Computed values

1. bond scission step Si(CH3)3(OC(CH3)(CHC(CH3)(O)))(ad) → Si(CH3)2(OC(CH3)(CHC(CH3)(O)))(ad) + CH3(ad) at the (111) face of Ni: rev-vdW-DF2 (remark: this method missed its lab check) activation barrier relative to the adsorbed reactant 1.08 eV, transition-state energy relative to the gas-phase reactant -0.85 eV
2. the reaction BH2OC(CF3)(CHC(CF3)(O))* → BHOC(CF3)(CHC(CF3)(O))* + H* on Ru(0001): r2SCAN+rVV10//rev-vdW-DF2 (remark: the same calculation in rev-vdW-DF2 missed its lab check; a lower, chelated state may have been missed; DFT didn't follow the whole path) activation barrier relative to the adsorbed reactant 0.09 eV
3. reaction Zr(CH3O)(MeCp)2(CH3)* → Zr(cyclo[C(CH2)CHCHCHCH])(CH3O)(MeCp)(CH3)* + H* on Al-terminated D023-ZrAl3(110): RPBE//rev-vdW-DF2 (remark: the reactant is unbound in this method, so this means little) activation barrier relative to the adsorbed reactant 1.76 eV
4. reaction Hf(cyclo[CCHCHCHCH])(Cp)* → Hf(Cp)* + cyclo[CCHCHCHCH]* on Si-terminated HfSi(210) (axes b < c < a): optB88-vdW//rev-vdW-DF2 (remark: the same calculation in rev-vdW-DF2 missed its lab check) activation barrier relative to the adsorbed reactant 0.91 eV
5. reaction IrCp(CO)2* → Ir(CO)2* + (Cp)* on Ir(111) precovered with 3.7 NH per nm², 1.61 nm² surface supercell: optB88-vdW//rev-vdW-DF2 (remark: the same calculation in rev-vdW-DF2 missed its lab check on clean surfaces' barriers; an adsorbate's ring lies on the surface, and has nearly left its metal; the layer has a lower arrangement that the search missed; the search may have missed a lower arrangement of the layer) activation barrier relative to the adsorbed reactant 0.44 eV
6. the reaction Rh(CH2CHCH2)(CO)2* → Rh(CH2CHCH2)(CO)* + CO* on Al/Rh-terminated RhAl(110) precovered with 4.0 Al(CH3) per nm², 1.01 nm² cell: RPBE//rev-vdW-DF2 (remark: an adsorbed state may be short-lived) activation barrier relative to the adsorbed reactant 0.06 eV
7. dissociation of adsorbed MoO2F2 into adsorbed MoOF2 and O on Al-precovered Mo(110) (14.3 Al atoms per nm²), 1.12 nm² surface supercell: optB88-vdW//rev-vdW-DF2 (remark: the same calculation in rev-vdW-DF2 missed its lab check on clean surfaces' barriers; an adsorbed state may be short-lived; it may split as it lands) activation barrier relative to the adsorbed reactant 0.42 eV
8. reaction Al(hfac)I2* → AlI2* + hfac* on Al/Cu-terminated θ-CuAl2(101), hfac: hexafluoroacetylacetonate: RPBE//rev-vdW-DF2 (remark: DFT didn't follow the whole path; the reactant is unbound in this method, so this means little) activation barrier relative to the adsorbed reactant 0.58 eV